Calculated properties

r2SCAN+rVV10 predicts that hexagonal Ni2SnSb (P-6m2, No. 187) has a formation energy from the elements of -0.28 eV/atom.
r²SCAN predicts that tetragonal Ca8As2S5 (I4/mmm, No. 139) has a formation energy from the elements of -1.98 eV/atom.
r²SCAN gives trigonal KSc20As16Te8 (P-3m1, No. 164) a ρ of 4.59 g/cm3, an energy relative to competing phases of 43 meV/atom, an E_coh of 4.71 eV/atom and an electronic DOS g(E_F) of 0.16 per eV per atom.
r²SCAN gives hexagonal SrCdSn (P-62m, No. 189) a net magnetization of 0.00 Bohr magnetons per atom.
PBEsol gives ZrPbB (R-3m) a bulk elastic modulus of 85 GPa.
r²SCAN gives monoclinic cobalt diantimonide (P21/c, No. 14) (NM calculation) a ρ of 8.33 g/cm3, an E_coh of 3.34 eV/atom and an electronic DOS g(E_F) of 0.119 per eV per atom. As measured, CoSb2 (arsenopyrite, P21/c) has a density of 8.37 g/cm³ (298 K).
r²SCAN predicts that hexagonal NiAg4Sn4 (P-6m2, No. 187) has a formation energy from the elements of 0.04 eV/atom.
r²SCAN predicts that ThGeTe (Imm2) has a ρ of 8.70 g/cm3, an energy relative to competing phases of -99 meV/atom, an E_coh of 5.17 eV/atom and an electronic DOS g(E_F) of 0.06 per eV per atom. In experiments on ThGeTe (tetragonal), the density is 8.97 g/cm³ (powder, X-ray density).
r2SCAN+rVV10 predicts that the (100) facet of cubic Ru2VIn (Fm-3m, No. 225) has a surface energy σ of 2.73 J/m2.
r²SCAN predicts that orthorhombic FeNiPt (Imm2, No. 44) has a maximum on-site magnetic moment of 3.24 μ_B, a μ_0M_s of 1.26 T, an absolute DOS spin polarization at E_F of 44 % and an energy gain of the FM state over the most stable alternative spin configuration of 57 meV per magnetic atom.
r²SCAN gives tetragonal Sc4AsS4 (I4/m, No. 87) a net magnetization of 0.00 Bohr magnetons per atom.
HSE06 gives orthorhombic Si7C5 (Pmc21, No. 26) a formation energy from the elements of -0.04 eV/atom.
r2SCAN+rVV10 gives GeS (P42/n) a shear modulus G of 14 GPa and a Young's modulus E of 36 GPa.
r2SCAN+rVV10 predicts that rhombohedral Mg10ZnO10(OH)F (R-3m, No. 166) has a net magnetization of 0.00 Bohr magnetons per atom.
r²SCAN predicts that monoclinic Hf2Cr2C3 (C2/m, No. 12) has a ρ of 10.00 g/cm3, an energy relative to competing phases of 56 meV/atom, an E_coh of 6.64 eV/atom and an electronic DOS g(E_F) of 0.35 per eV per atom.
r²SCAN gives the (120) facet of wurtzite-derived magnesium germanium nitride a surface energy σ of 1.95 J/m2.
r²SCAN predicts that monoclinic AuHf30SbC15TeBr28 (Cm, No. 8) (remark: the magnetic order is undecided) has a net magnetization of 0.03 Bohr magnetons per atom.
HSE06 predicts that Zn3BeO4 (Cm) has a net magnetization of 0.00 Bohr magnetons per atom.
HSE06 predicts that tetragonal LiMgBN2 (I-4m2, No. 119) has a calculated direct gap E_g^dir of 4.70 eV.
r²SCAN gives orthorhombic KNOF2 (Pnma, No. 62) a r2SCAN electronic dielectric constant of 2.26.
r²SCAN predicts that the (10-11) facet of hexagonal InHf3N2 (P63/mmc, No. 194) has a surface energy σ of 1.75 J/m2.
r²SCAN gives trigonal NaPbBi7Si6O24 (P3, No. 143) a formation energy from the elements of -2.13 eV/atom.
r²SCAN predicts that rhombohedral LuGaF6 (R-3, No. 148) has a formation energy from the elements of -3.62 eV/atom.
r2SCAN+U predicts that the (10-10) surface of MnTiV4O14 (P-3) has a H2O adsorption energy (ΔE_ads) at a cationic metal or metalloid center of -1.65 eV, a NH3 adsorption energy (ΔE_ads) at a cationic metal or metalloid center of -2.04 eV and an E_ads(H2O) − E_ads(NH3) on a metal or metalloid ion of 0.38 eV.